Simulation summary

At the one-shot HSE06 on r2SCAN+rVV10 orbitals and geometries level, a Pca2_1 Hf0.5Zr0.5O2 (100) slab in vacuum (6 cation layers) (polar axis c, Hf and Zr in alternate planes, 1×2 cell, bare, doped with 1 Si for Hf per 51 Å² cell, dopants in the second cation layer at the face with the lower vacuum level before doping) (remark: not checked against measurements; the doped film is only metastable) shows a Si dopant formation energy with α-cristobalite as the source and m-HfO2 as the sink of 0.536 eV per Si.

At the PBEsol on r2SCAN+rVV10 geometries level, a free-standing (-111) film of 6 cation layers cut from monoclinic (P21/c) HfO2 (bare, doped with 1 Si for Hf per 44 Å² cell, dopants in the middle layers) (remark: not checked against measurements) shows a Si dopant formation energy with α-cristobalite as the source and m-HfO2 as the sink of 1.895 eV per Si and an absolute difference in vacuum-level step between the doped and undoped films of 0.07 eV.

According to one-shot HSE06 on r2SCAN+rVV10 orbitals and geometries, a freestanding ZrO2 membrane with (-111) faces and 6 cation layers, derived from the monoclinic P21/c polymorph (bare, doped with 1 Si for Zr per 44 Å² cell, dopants in the second cation layer) (remark: not checked against measurements) has a Si dopant formation energy with α-cristobalite as the source and m-ZrO2 as the sink of 2.096 eV per Si.